Crystal	Theory	Remark	ΔE_v (film relative to the substrate) [eV]	ΔE_c (film relative to the substrate) [eV]
F-43m GaP(110) on I-42d ZnGeP2(110)	r²SCAN+rVV10 with HSE06 band edges	-	-0.0934	0.252
Fm-3m SrO(100) on I4/mmm Ba4Sb2O(001), fit 2	r²SCAN+rVV10 with HSE06 band edges	-	-2.88	0.943
Bi2MoO6(110) (Pca21)/LiCoO2(10-14) (R-3m) junction	r²SCAN+rVV10 with HSE06 band edges	-	-0.702	-1.91
SrTiO3(100) (Pm-3m)/BaO2(001) (I4/mmm) junction	r²SCAN+rVV10 with HSE06 band edges	-	-0.613	-1.13
F-43m InP(100) on Cmc21 Al4CO4(010)	r²SCAN+rVV10 with HSE06 band edges	-	2.90	-0.931
P4/nmm SmSF(001) on Fd-3m Ge(100), fit 3	r²SCAN+rVV10 with HSE06 band edges	4f levels left out	-2.62	-1.25
P-3m1 CaZn2P2(0001) on R-3c Al2O3(0001)	r²SCAN+rVV10 with HSE06 band edges	-	2.93	-3.77
ZrO2(001) (P42/nmc)/Ca2Nb2O7(110) (Fd-3m) junction, coincidence cell 2	r²SCAN+rVV10 with HSE06 band edges	-	-1.38	1.39